Calculated properties

Crystal; Space group; Functional; Elastic shear modulus [GPa]; Elastic modulus [GPa]
Ti3Cu4Ga4; Immm; DFT-r2SCAN; 78; 196